Calculated properties

When the orthorhombic FeAl6(001) surface in Cmcm, orthorhombic (Al-terminated, with FeAl2 beneath) is calculated with DFT (r2SCAN), the work function is 4.37 eV.